DFT results

With HSEsol, we obtain for the (100) surface of Na4TlI5 (space group Immm) (9.1 Å film) an electron affinity of 2.00 eV. Calculations on an As-for-Se substitution (site 1 of 2) in a sheet of ZrSe2I2 (substitution level 1/12) with r2SCAN yield an electron affinity of 5.00 eV. Calculations on the (010) facet of marcasite-type OsTe2 (d_slab = 6.4 Å) with r²SCAN+rVV10 yield an electron affinity of 4.82 eV. Calculations on a 2D sheet of ordered SnS0.25Se1.75 (space group Cm) (layer count 2) with r²SCAN+D3(BJ) (remark: doubtful) yield an electron affinity of 5.22 eV.